Simulation summary

Task: estimate the DFT-r2SCAN result for the neutral helium interstitial (He_i) in Au2Mn (space group Pnma) (24-atom cell).
Answer: density of electronic states g(E) within roughly 0.4 eV on either side of the Fermi level 0.360 states/eV per atom, total spin magnetic moment of the cell 0.025 Bohr magnetons and maximum spin magnetic moment on a single atom 4.357 Bohr magnetons

Q: What does DFT-HSE06 give for La2Ba2SbAs (space group Cmcm)?
A: The density of electronic states g(E) within roughly 0.4 eV on either side of the Fermi level is 0.798 states/eV per atom and the mixing enthalpy with respect to I4/mmm BaLaSb and I4/mmm BaLaAs is 14.61 meV/atom.

Q: What does HSE12 give for Mn substituting for Cr in ScCrO4 (space group I41/amd) (1 in 6)?
A: The density of electronic states g(E) within roughly 0.4 eV on either side of the Fermi level is 0.000 states/eV per atom, the total spin magnetic moment of the cell is 7 Bohr magnetons and the maximum spin magnetic moment on a single atom is 1.671 Bohr magnetons.

Task: estimate the GAM result for Li substituting for V in corundum-type V2O3 (space group R-3c) (1 in 16).
Answer: density of electronic states g(E) within roughly 0.4 eV on either side of the Fermi level 0.644 states/eV per atom, spin polarization near the Fermi level 99.19 %, total spin magnetic moment of the cell 28 Bohr magnetons and maximum spin magnetic moment on a single atom 1.959 Bohr magnetons

Q: What does vdW-DF3-opt1 give for AlCoRuZr (space group Imm2)?
A: The density of electronic states g(E) within roughly 0.4 eV on either side of the Fermi level is 0.289 states/eV per atom.

Task: estimate the r²SCAN+SOC result for a neutral Ge vacancy in Sr2Pd3Ge (space group R-3m) (24-atom cell).
Answer: density of electronic states g(E) within roughly 0.4 eV on either side of the Fermi level 0.383 states/eV per atom

Q: What does DFT-PBEsol give for the neutral hydrogen interstitial (H_i) in Y5SbBi4 (space group Immm) (30-atom cell)?
A: The density of electronic states g(E) within roughly 0.4 eV on either side of the Fermi level is 0.213 states/eV per atom.

Task: estimate the r²SCAN+rVV10 result for a barium-on-strontium substitution (BaSr) in Pd4Sr2GeAs3 (space group C222) (1 in 6).
Answer: density of electronic states g(E) within roughly 0.4 eV on either side of the Fermi level 0.490 states/eV per atom

Task: estimate the DFT-r2SCAN result for a neutral Ca vacancy (18-fold site) in CaPt5Sb (space group P-1) (42-atom cell).
Answer: density of electronic states g(E) within roughly 0.4 eV on either side of the Fermi level 0.603 states/eV per atom

Q: What does DFT-PBEsol give for Zn6Au3La2 (space group P31m)?
A: The density of electronic states g(E) within roughly 0.4 eV on either side of the Fermi level is 0.573 states/eV per atom.

Task: estimate the BEEF-vdW result for a neutral missing indium atom (VIn) (site 2 of 2) in In3CuAu12 (space group P4/mmm) (32-atom cell).
Answer: density of electronic states g(E) within roughly 0.4 eV on either side of the Fermi level 0.307 states/eV per atom

Task: estimate the DFT-HSE06 result for a gold-on-platinum substitution (AuPt) in PdPt6Ca3B2 (space group C2/m) (1 in 18).
Answer: density of electronic states g(E) within roughly 0.4 eV on either side of the Fermi level 0.182 states/eV per atom

Q: What does DFT-HSE06 give for a chromium-on-molybdenum substitution (Cr_Mo) in Fe2MoV5 (space group I4/mmm) (1 in 4)?
A: The density of electronic states g(E) within roughly 0.4 eV on either side of the Fermi level is 0.406 states/eV per atom.

Task: estimate the DFT-r2SCAN result for a neutral Al-on-Ga antisite (site 1 of 3) in Sr2ZnGa4Al3 (space group P-4m2) (30-atom cell).
Answer: density of electronic states g(E) within roughly 0.4 eV on either side of the Fermi level 0.233 states/eV per atom

Q: What does DFT-PBEsol give for neutral antisite zinc on the gold sublattice (ZnAu) (site 2 of 6) in Zn2Au10Sr (space group P-1) (26-atom cell)?
A: The density of electronic states g(E) within roughly 0.4 eV on either side of the Fermi level is 0.290 states/eV per atom.

Task: estimate the DFT-r2SCAN result for a palladium-on-rhodium substitution (PdRh) (5-fold site) in Rh3MnLa2Sb4 (space group C222) (1 in 9).
Answer: density of electronic states g(E) within roughly 0.4 eV on either side of the Fermi level 0.445 states/eV per atom, spin polarization near the Fermi level -0.79 %, total spin magnetic moment of the cell 12.04 Bohr magnetons and maximum spin magnetic moment on a single atom 4.062 Bohr magnetons

Q: What does DFT-HSE06 give for Zr substituting for Ti (site 1 of 2) in Ti4BiN2S (space group P-6m2) (1 in 16)?
A: The density of electronic states g(E) within roughly 0.4 eV on either side of the Fermi level is 0.371 states/eV per atom.

Q: What does DFT-PBEsol give for a chlorine-on-oxygen substitution (ClO) in IrRb3O4 (space group I4/mmm) (6.25% Cl)?
A: The density of electronic states g(E) within roughly 0.4 eV on either side of the Fermi level is 0.400 states/eV per atom, the spin polarization near the Fermi level is 62.54 %, the total spin magnetic moment of the cell is 7 Bohr magnetons and the maximum spin magnetic moment on a single atom is 0.782 Bohr magnetons.

Task: estimate the TM result for Al5Ni4Ru (space group P4/m).
Answer: density of electronic states g(E) within roughly 0.4 eV on either side of the Fermi level 0.461 states/eV per atom

Task: estimate the DFT-PBEsol result for a nickel-on-cobalt substitution (NiCo) in CoFe2Ge (space group F-43m) (1 in 8).
Answer: density of electronic states g(E) within roughly 0.4 eV on either side of the Fermi level 0.645 states/eV per atom, spin polarization near the Fermi level -9.51 %, total spin magnetic moment of the cell 40.59 Bohr magnetons and maximum spin magnetic moment on a single atom 2.666 Bohr magnetons

Task: estimate the DFT-PBEsol result for Ga substituting for In in Ti6In2N (space group P4/mmm) (1 in 8).
Answer: density of electronic states g(E) within roughly 0.4 eV on either side of the Fermi level 1.108 states/eV per atom

Q: What does DFT-r2SCAN give for ZrScMg (space group P4/nmm)?
A: The density of electronic states g(E) within roughly 0.4 eV on either side of the Fermi level is 0.901 states/eV per atom.

Task: estimate the DFT-PBEsol result for Co2Ru (space group Immm).
Answer: density of electronic states g(E) within roughly 0.4 eV on either side of the Fermi level 1.372 states/eV per atom

Q: What does DFT-PBEsol give for a cadmium-on-gold substitution (CdAu) in AuPtScMg (space group F-43m) (1 in 16)?
A: The density of electronic states g(E) within roughly 0.4 eV on either side of the Fermi level is 0.492 states/eV per atom.

Q: What does DFT-HSE06 give for Al8CuPt2Ru (space group P422)?
A: The density of electronic states g(E) within roughly 0.4 eV on either side of the Fermi level is 0.344 states/eV per atom.

Task: estimate the DFT-r2SCAN result for hcp yttrium.
Answer: density of electronic states g(E) within roughly 0.4 eV on either side of the Fermi level 1.620 states/eV per atom

Task: estimate the DFT-r2SCAN result for Pb substituting for Sc in Sc2C (space group P-3m1) (1 in 18).
Answer: density of electronic states g(E) within roughly 0.4 eV on either side of the Fermi level 0.681 states/eV per atom

Task: estimate the LAK result for Zr2TiHf5O2 (space group I4/mmm).
Answer: density of electronic states g(E) within roughly 0.4 eV on either side of the Fermi level 0.667 states/eV per atom

Task: estimate the DFT-r2SCAN result for GaTi3C (space group R-3m).
Answer: density of electronic states g(E) within roughly 0.4 eV on either side of the Fermi level 0.635 states/eV per atom

Q: What does r²SCAN+SOC give for a strontium-on-lanthanum substitution (SrLa) (next to 4 Al and 4 Mg) in Al2La3Mg (space group P-3m1) (1 in 18)?
A: The density of electronic states g(E) within roughly 0.4 eV on either side of the Fermi level is 0.697 states/eV per atom.

Task: estimate the TM result for a neutral iridium self-interstitial (Ir_i) in Ir2CaBaN2 (space group P-4m2) (24-atom cell).
Answer: density of electronic states g(E) within roughly 0.4 eV on either side of the Fermi level 0.329 states/eV per atom

Task: estimate the DFT-PBEsol result for Ti4AgAu5 (space group Cmmm).
Answer: density of electronic states g(E) within roughly 0.4 eV on either side of the Fermi level 0.988 states/eV per atom